Simulation summary

Compound & Case & Functional & Remark & Result \\
\hline
AsGa & (B$_\text{Ga}$–v$_\text{As}$) defect complex, charge 0, spin 1/2, about Cs symmetry, nucleus: As with 4 Ga at 2.45 to 2.46 Å, 5.87 Å from the atom with the most spin, mean of 2 alike & DD-PBE0 on HSE06 geometries & this charge is never the stable one & quadrupole coupling constant e²qQ/h of ⁷⁵As 10.7 MHz; net unpaired spin inside the atomic Voronoi polyhedron 0.020 electrons \\
the gas-phase ligand exchange MoO2F2 + SiCl4 → MoO2ClF + SiCl3F & - & ωB97M-V//ωB97X-D3(BJ) & - & Eckart tunnelling factor κ at 100 °C for the highest TS 1; Eckart tunnelling factor κ at 200 °C for the highest TS 1; Eckart tunnelling factor κ at 300 °C for the highest TS 1; Eckart tunnelling factor κ at 400 °C for the highest TS 1 \\
the gas-phase ion-pair formation e⁻ + Zr(SiMe3)(OMe)3 → Zr(SiMe3)(OMe)2⁺ (rearranged) + OCH3⁻ + e⁻ & - & PBE0-D3(BJ)//ωB97X-D3(BJ) & not checked against measurements & thermochemical threshold at 0 K 8.92 eV \\
α-cristobalite SiO$_{2}$(101) with a single-silanol surface concentration of 4.9 × 10¹⁴ cm⁻² & reaction La-O-H* + ZrCl4 → La-O-ZrCl3* + HCl (next cycle's ligand exchange; following O-H* + LaCp3 → O-La(C5H5)2* + CpH and then O-La(C5H5)2* + H2O → O-La(C5H5)(OH)* + CpH and then O-La(C5H5)(OH)* + H2O → O-La(OH)2* + CpH; the grafted La is bonded to two O and two OH of the surface), calculated in a cell of 1.63 square nanometers & r²SCAN+rVV10 & the starting surface has a lower form & calculated energy gap of the unreacted thin slab including surface states 5.70 eV; calculated thin-slab band gap including surface states after the reaction and removal of any gaseous product 4.89 eV \\